{"compound": "La2Pd2GeAs", "space_group": "#187", "method": "HSEsol+SOC", "computed electronic band gap [eV]": 0.00}
{"compound": "Pb2Si3C3", "space_group": "#6", "method": "PBEsol", "N(E) within ~0.2 eV of EF [states/eV per atom]": 0.275}
{"compound": "MgCd3STe3", "space_group": "#38", "method": "PBEsol", "hole eff. mass (directional harmonic avg.) [m_0]": 0.210, "Voigt–Reuss–Hill shear modulus [GPa]": 13.88, "E_VRH [GPa]": 37.63, "Poisson's ratio from the Hill-averaged bulk and shear moduli": 0.355, "aggregate compressional wave velocity VP [km/s]": 3.467}
{"compound": "Cs2SeI4", "space_group": "I4/mmm", "method": "LAK", "remark": "doubtful", "hole eff. mass (directional harmonic avg.) [m_0]": 4.508}